Formula, Space group, Functional, Remark, Highest phonon wavenumber at q = 0 (without LO–TO splitting) [1/cm]
Bi2Ti2O7, "P21, #4", r2SCANh, without LO-TO splitting, 842